compound & space group & method & minimum direct energy gap less the fundamental gap with the dielectric-dependent hybrid DD-r²SCANH [eV] \\
\hline
OsSi$_2$P$_4$ & Pc & DD-r2SCANH with spin-orbit coupling & 0.35 \\